Q: What does LDA give for MgYGa [P-62m] (remark: doubtful)?
A: The D(E) averaged from about 0.2 eV below to about 0.2 eV above EF is 0.199 states/eV per atom.

Q: What does PET-OMat-S (machine-learned potential) give for TiMoNH [R3m]?
A: The volume per atom is 9.3 Å3/atom.

Task: estimate the PBE+D3(BJ) result for a freestanding sheet of BiSb3Se2Te4 [Pm] (2 layers).
Answer: theoretical minimum direct band gap 0.460 eV

Task: estimate the GLLB-SC result for ordered Hf0.75Zr0.25S2 [P-3m1].
Answer: average electron effective mass 0.64 m0

Task: estimate the PBEsol result for ordered BaPbHfZr0.5Ti0.5O6 [Fmmm].
Answer: volume per atom 13.7 Å3/atom

Task: estimate the PBE result for CaB6 [Pm-3m].
Answer: lattice parameter a 4.148 Å
Experiment gives it a = 4.16 Å (CaB6 type).

Task: estimate the PBEsol result for a neutral Ge-on-Si antisite defect (site 4 of 6) in Si2CGe [Cm] (36-atom cell).
Answer: D(E) averaged from about 0.4 eV below to about 0.4 eV above EF 0.196 states/eV per atom

Q: What does PBEsol give for Sb at the Sn position (5-fold site) in LaCu2Sn2 [P4/nmm] (25% Sb)?
A: The D(E) averaged from about 0.4 eV below to about 0.4 eV above EF is 0.293 states/eV per atom.